Calculated properties

r2SCAN meta-GGA predicts that InSrON in P63mc has a heat of formation of -1.42 eV atom⁻¹.
r²SCAN+rVV10 gives CsBiSb in C2/m a V/N of 45.0 Å3/atom.
PET-MAD, anharmonic (SCPH), on a structure that the potential relaxed and DFT didn't gives Na2SbAsF12 in P312 (temperature: 300) a σ^A (300 K, SCPH, MLIP, no zero-point motion) of 0.26.
r2SCAN meta-GGA predicts that Li3Cu2SbO6 in C2/m has a V/N of 9.7 Å3/atom.
r2SCAN meta-GGA gives Zn4CsP3 in P4/mmm a DOS effective mass of electrons m_de of 0.60 m₀, an effective electron mass m_n* in the direction of lowest mass of 0.17 m₀, a heaviest principal electron mass of 28.06 m₀, an interband spacing to the next-higher band at the electron band edge of 1.17 eV, a hole DOS mass of 1.84 m₀ and a lowest hole effective mass in any crystal direction of 0.46 m₀.
Boltzmann equation in r²SCAN+rVV10 gives HfCu2Tl2Se4 in C2/m (temperature: 300) a directionally averaged lattice thermal conductivity κ_L at 300 K from the r2SCAN phonon BTE of 0.81 W/mK.
r2SCAN meta-GGA gives UK2O4 in I4/mmm an ε(0) of 11.9.
r2SCAN meta-GGA predicts that sulvanite-type VCu3Se4 has an ε(0) of 8.2.